Calculated properties

wurtzite BeO, Siᵢ | DD-RSH-CAM | shortest Si–Be bond length, q = -4: 1.98 angstrom